Within PBEsol, orthorhombic Ag5Pd3Al [#44] (-1.2% biaxial strain parallel to (010)) is found to have a V/N of 15.5 Å^3/atom.